First-principles data

[harmonic transition-state theory on r²SCAN+rVV10//rev-vdW-DF2] the reaction Al(CH3CH(CH3)O)(C2H5)2* → Al(C2H5)2* + CH3CH(CH3)O* on Al-terminated γ-TiAl(110) (remark: the same calculation in rev-vdW-DF2 missed its lab check on barriers; the slab's lower magnetic state isn't used; a reactant or product has no intact minimum): log10 of the forward rate constant in s⁻¹ (200 °C) = 3.7, log10 of the forward rate constant in s⁻¹ (300 °C) = 5.3, log10 of the forward rate constant in s⁻¹ (400 °C) = 6.5, log10 of the reaction probability per collision from the gas (300 °C) = 0.0